GaScAl2O6 (R3), biaxially strained by +2% in the (0001) plane by PBEsol → mean in-plane stress σ∥ (positive = tensile) 9.236 GPa
GeSi7 (R3m), -4.5% biaxial strain in the (0001) plane by LDA → mean in-plane stress σ∥ (positive = tensile) -10.68 GPa
HfZrGe2O8 (I-4), ε_biax = +3% in the (001) plane, all other strains zero by PBE → mean in-plane stress σ∥ (positive = tensile) 14.49 GPa
ErNi2Si2 (I4/mmm), ε_biax = +3% in the (100) plane, all other strains zero by PBEsol → mean in-plane stress σ∥ (positive = tensile) 8.474 GPa
inverse spinel CdIn2O4 (Imma), ε_biax = +1.5% in the (001) plane, all other strains zero by PBEsol → mean in-plane stress σ∥ (positive = tensile) 4.318 GPa
InBi (F-43m), +1% biaxial strain in the (110) plane by PBEsol → mean in-plane stress σ∥ (positive = tensile) 0.540 GPa
SnGeO4 (Pmn21), -2.4% biaxial strain in the (001) plane, other dimensions held by PBE → mean in-plane stress σ∥ (positive = tensile) -12.18 GPa
YScSi2O7 (C2), +3% biaxial strain in the (010) plane by PBEsol → mean in-plane stress σ∥ (positive = tensile) 7.668 GPa
HfWO5 (C2), biaxially strained by +3.6% in the (100) plane by r2SCAN → mean in-plane stress σ∥ (positive = tensile) 9.046 GPa
CsRbSn2Br6 (P4/mmm), biaxially strained by +2% in the (100) plane by r2SCAN → mean in-plane stress σ∥ (positive = tensile) 0.985 GPa
Sn2GeSeTe2 (P-3m1), -1.6% biaxial strain in the (0001) plane by BLYP → mean in-plane stress σ∥ (positive = tensile) -1.156 GPa
Cs2Sn2Br3I3 (Pmmm), biaxially strained by +1.5% in the (001) plane by LDA → mean in-plane stress σ∥ (positive = tensile) 0.710 GPa
Ag11CuSn4 (Pmm2), biaxially strained by -2.4% in the (001) plane by PBE → mean in-plane stress σ∥ (positive = tensile) -2.859 GPa
In2SbAs (P-4m2), biaxially strained by +3% in the (001) plane by PBEsol → mean in-plane stress σ∥ (positive = tensile) 1.733 GPa
Ge9Si7 (Pm), ε_biax = +2.4% in the (100) plane, all other strains zero by PBEsol → mean in-plane stress σ∥ (positive = tensile) 4.284 GPa
Sr2HfTiO6 (I4/m), biaxially strained by +2.4% in the (001) plane by PBEsol → mean in-plane stress σ∥ (positive = tensile) 7.092 GPa
CoNiSi4 (R-3m), biaxially strained by +3% in the (0001) plane by PBEsol (remark: doubtful) → mean in-plane stress σ∥ (positive = tensile) 9.829 GPa
CuIn4AuSn4 (C2), biaxially strained by +1.5% in the (001) plane by PBEsol → mean in-plane stress σ∥ (positive = tensile) 1.332 GPa
ScZnAlO4 (R3m), ε_biax = -3.6% in the (0001) plane, all other strains zero by PBEsol → mean in-plane stress σ∥ (positive = tensile) -18.21 GPa
AgCu3O2 (Cmce), biaxially strained by +1% in the (001) plane by LDA (remark: doubtful) → mean in-plane stress σ∥ (positive = tensile) 0.521 GPa
In5GaTe2Se4 (P3m1), +3.6% biaxial strain in the (0001) plane, other dimensions held by PBE+D3(BJ) → mean in-plane stress σ∥ (positive = tensile) 2.470 GPa
Y3Sc2In3N8 (Cm), biaxially strained by +3% in the (010) plane by r2SCAN → mean in-plane stress σ∥ (positive = tensile) 10.60 GPa
Bi2Se (P-3m1), ε_biax = +3% in the (10-10) plane, all other strains zero by PBE → mean in-plane stress σ∥ (positive = tensile) 1.832 GPa
Mo4STe7 (P3m1), ε_biax = +2.4% in the (0001) plane, all other strains zero by rev-vdW-DF2 → mean in-plane stress σ∥ (positive = tensile) 3.639 GPa